Q: What does N12-SX give for triclinic AlGaP2Te4Se4 (P1) (remark: doubtful)?
A: The hole mass (harmonic mean over directions) is 0.507 m_e.